{"formula": "stibnite Sb2S3", "sg": "Pnma", "case": "Se substituting for S (3-fold site), 1 in 24", "xc": "MACE-MPA-0 (machine-learned potential)", "remark": "doubtful: it includes the strain energy of another functional's geometry", "substitution energy E_sub [eV]": 0.03}
{"formula": "silver copper selenide (AgCu₈Se₆)", "sg": "R-3", "case": "S_Se center, site fraction 1/12", "xc": "LDA", "remark": "doubtful: it includes the strain energy of another functional's geometry", "substitution energy E_sub [eV]": -0.36}